Calculated properties

Formula  Symmetry  Case  Functional  Result
GaAl7O12  R-3  (01-12) surface, ending in half a plane of O over 4 O and 4 Al, from the bulk band edges  hybrid DFT (HSE06)  IP 9.69 eV
AsP  C2/m  -  r2SCAN+rVV10  cell volume per atom 21.6 Å³ per atom